Calculated properties

Within HSE06, Cs<sub>3</sub>H<sub>2</sub>I<sub>3</sub> (#2) is found to have a calculated band gap E<sub>g</sub> of 4.89 eV.
Na<sub>3</sub>TlRh<sub>2</sub>O<sub>6</sub> (#12) was studied in r2SCAN shifted to the HSE06 gap, where its refractive index n (λ → ∞) equals 2.33, its electronic part of the relative permittivity (ε<sub>el</sub>) equals 5.41, its refractive index n (λ = 589 nm) equals 2.48, its optical anisotropy Δn in the long-wavelength limit equals 0.388, its Δn(589 nm) equals 0.503 and its Abbe no. equals 9.9.
Co<sub>2</sub>PoO<sub>3</sub>Cl<sub>2</sub> (#11) was studied in r2SCAN+U+rVV10 shifted to the HSE06 gap, where its c-axis refractive index at 589 nm equals 2.07, its refractive index n along [010] at λ = 589 nm equals 2.10 and its refractive index at 589 nm normal to the bc plane equals 2.19.
Na<sub>3</sub>Hg<sub>2</sub> (#136) was studied in r2SCAN, where its electronic density of states at the Fermi level N(E<sub>F</sub>) equals 0.43 per eV per atom.